crystal & case & method & remark & folding-corrected band slope dE/dk at the Fermi surface relative to the undoped band's & spectral weight of the band crossing E$_{F}$ after unfolding [%] & relative Al weight in the band's Fermi-surface states [%] & projected weight of the undoped band on the atom to be replaced, at the Fermi surface [%] \\
\hline
F-43m SiGe host with aluminum incorporated at 0.926% of the germanium lattice positions (2.2×10²⁰ cm⁻³) & ordered alloy supercell, periodic charge-neutral doping, pristine r2SCAN lattice constants, SOC not included & LAK on r²SCAN geometries & not checked against measurements & 0.98 & 94 & 1.2 & 0.5 \\